Simulation summary

Crystal & Case & Theory & Remark & Bulk-to-free-surface segregation energy of a substitutional solute, bulk RuAl to RuAl fracture surface (negative ⇒ segregation favoured) [eV] \\
\hline
Ta_Al substitutional defect at the coincidence-site interface of RuAl(110) and TiN(111) with Ti termination of TiN & areal solute density 1/1.64 nm⁻², commensurate 13:21 surface cells, θ = 11.3°, ε(TiN) = 1.7%, -1.2% & r2SCAN meta-GGA & not checked against measurements; an idealized interface, with no sites tried inside the TiN; the conductor would break within itself first & -0.10 \\